{"formula": "CaI2", "sg": "C2/m, No. 12", "xc": "DD-r2SCANH with spin-orbit coupling", "difference between the lowest direct and fundamental band gaps (E_dir − Eg) in DD-r2SCANH [eV]": 0.21}